Calculated properties

Within r2SCAN on HSE06 geometries, gallium-site beryllium next to oxygen-site carbon in β-Ga2O3 (q = 0, S = 1/2, Ga site (4 O neighbors, d_avg = 1.84 Å) and O site (3 Ga neighbors, d_avg = 1.87 Å), point group ~C1) (remark: this charge is never the stable one) is found to have a total beryllium spin population of 0.07 electrons, a total carbon spin population of 0.72 electrons, a total gallium spin population of 0.04 electrons and a total oxygen spin population of 0.17 electrons. Be on Si's site next to vanadium (V, which isn't a vacancy) on Si's site in 4H-SiC (P63mc) (4H polytype, charge -2, spin 1/2, on the hexagonal site of Si and the quasi-cubic site of Si, about Cs symmetry) was studied in PBEsol on HSE06 geometries, where its total beryllium spin population equals 0.00 electrons, its total carbon spin population equals -0.01 electrons, its total silicon spin population equals 0.10 electrons and its total vanadium spin population equals 0.92 electrons.